DFT results

GeSi4 [R3m], uniaxial [0001] strain of +2%
functional: DFT (PBEsol)
average transverse strain: -0.340 %

MoGeSi [I4mm], uniaxial [110] strain of +3%
functional: DFT (PBE)
average transverse strain: -0.390 %

VSn2S3Se3 [P3m1], uniaxial [1-100] strain of -3.6%
functional: PBE+D3(BJ)
average transverse strain: 1.146 %

Hg2SeTe [P3m1], uniaxial [11-20] strain of +1.2%
functional: DFT (PBEsol)
average transverse strain: -0.447 %

CdI2-type titanium ditelluride, uniaxial [1-100] strain of +2.4%
functional: PBE+D3(BJ)
average transverse strain: -0.581 %

TiTaW2 intermetallic [P-3m1], uniaxial [11-20] strain of +2%
functional: DFT (PBEsol)
average transverse strain: -0.674 %

Fe2RhNi [P4/mmm], +0.75% uniaxial strain along [001]
functional: DFT (PBE)
average transverse strain: -0.268 %

Ru2RhNiAl4 intermetallic [R-3m], uniaxial [0001] strain of -1%
functional: DFT (PBE)
average transverse strain: 0.247 %

NiAs-type MnSe [P63/mmc], -0.5% uniaxial strain along [1-100]
functional: DFT (PBE)
average transverse strain: 0.131 %

NiAs-type titanium monosulfide, uniaxial [0001] strain of -1.6%
functional: DFT (PBEsol)
average transverse strain: 0.571 %

TiSiC2 [P6_3mc], uniaxial [1-100] strain of -3%
functional: DFT (PBE)
average transverse strain: 0.858 %

Li2NbBiO6 [R3], +2% uniaxial strain along [0001]
functional: DFT-LDA
average transverse strain: -0.178 %

LaYAl2O6 [R32], -1% uniaxial strain along [0001]
functional: DFT (PBE)
average transverse strain: 0.182 %

SrCr2As2 (strontium chromium arsenide) [I4/mmm], uniaxial [001] strain of +1.2%
functional: DFT (PBE)
average transverse strain: -0.433 %

MnFeCo intermetallic [I4mm], uniaxial [110] strain of -1%
functional: DFT (PBEsol)
remark: doubtful
average transverse strain: 0.371 %

ZrO2 [P42/nmc], -2.25% uniaxial strain along [110]
functional: DFT (PBEsol)
average transverse strain: 0.525 %

trigonal tellurium, uniaxial [1-100] strain of +0.75%
functional: DFT (PBEsol)
average transverse strain: -0.200 %

PtCu4Al2 intermetallic [R3m], uniaxial [0001] strain of +1.6%
functional: DFT (PBEsol)
average transverse strain: -0.426 %

WMoN2 (tungsten molybdenum nitride) [P3m1], uniaxial [11-20] strain of +1%
functional: DFT (PBE)
average transverse strain: -0.306 %

Ba3ZrSn2O9 (barium zirconium tin oxide) [P4/mmm], uniaxial [001] strain of +0.5%
functional: DFT (PBEsol)
average transverse strain: -0.112 %

InGa3S4 [P3m1], -3% uniaxial strain along [1-100]
functional: PBE+D3(BJ)
average transverse strain: 0.756 %

platinum disulfide (PtS2) [P-3m1], uniaxial [1-100] strain of +3%
functional: PBE+D3(BJ)
average transverse strain: -1.185 %

zircon-type ZrSiO4, uniaxial [110] strain of -3%
functional: DFT (PBE)
average transverse strain: 1.081 %

TiCrCSi [R3m], uniaxial [0001] strain of -1.5%
functional: r2SCAN meta-GGA
average transverse strain: 0.559 %